ordered ZnS$_{0.25}$Se$_{0.5}$Te$_{0.25}$ in R3m; DFT-PBEsol; elastic Debye temperature 271.8 K
MgGaAlSe2STe in P1; PET-OMat-S (machine-learned potential); volume 27.1 Å³/atom
MnPdO$_4$ in P2$_1$/c, neutral palladium vacancy defect ($\mathrm{Vac_{Pd}}$), periodic cell with 36 atoms; DFT-r2SCAN (remark: doubtful: the moment doesn't fit the electron count, so bands are partly filled on this k-mesh); net spin moment of the cell 0.835 μB; largest spin moment on one atom 2.480 μB
Ba$_4$CaAl$_5$Sn in P$\bar{6}$m2, substitutional bismuth impurity at the tin site ($\mathrm{Bi_{Sn}}$), 1 out of 4; DFT-r2SCAN; lattice constant a 5.960 Å; lattice constant c 11.01 Å; mean distance from the doped site to its 5 nearest neighbours 3.540 Å; change in volume per atom 0.122 %
Ba$_2$ScO$_4$ (100) in I4/mmm, 10.3 Å thin film; HSE03; theoretical band gap 0.00 eV
TiPdNiGa (110) in F$\bar{4}$3m, 4.2 Å thin film; DFT-r2SCAN; work function 4.33 eV
Zr$_3$AuC in Cmcm, neutral zirconium vacancy defect ($\mathrm{Vac_{Zr}}$) (15-fold site), periodic cell with 30 atoms; DFT-HSE06; density of states within about 0.4 eV of the Fermi level 0.532 states/eV per atom
h-YInO$_3$, substitutional palladium impurity at the indium site ($\mathrm{Pd_{In}}$), 1 out of 6; DFT-PBEsol; substitution energy 4.06 eV
Ru$_3$Ni in P$\bar{6}$m2; DFT-r2SCAN; density of states within about 0.4 eV of the Fermi level 0.998 states/eV per atom
α-SrUO$_4$, substitutional sulfur impurity at the oxygen site ($\mathrm{S_{O}}$) (10-fold site), 2.08% S doping; M06-SX; theoretical widest gap near the Fermi level 3.591 eV; theoretical gap between filled and empty levels 3.591 eV
PdAu$_6$ in P4/mmm; DFT-HSE06; density of states within about 0.4 eV of the Fermi level 0.227 states/eV per atom
BaMgGe in P213; DFT-HSE06; theoretical band gap 0.81 eV
TaNiGa in P$\bar{6}$m2; DFT-PBEsol; volume 13.9 Å³/atom
Sc$_3$Pd$_{12}$In in P4/mmm; MACE-MPA-0 (machine-learned potential); energy of formation -0.75 eV/atom
CuAlTe2 in I-42d, Ta substituting for Al, 1 in 8; DFT-r2SCAN; net spin moment of the cell 2 μB; largest spin moment on one atom 1.306 μB
KZn4P3 in R-3m, Hg substituting for Zn (4-fold site), 1 in 16; DFT-r2SCAN; lattice constant a 4.039 Å; lattice constant c 34.50 Å; mean distance from the doped site to its 4 nearest neighbours 2.652 Å; change in volume per atom 1.953 %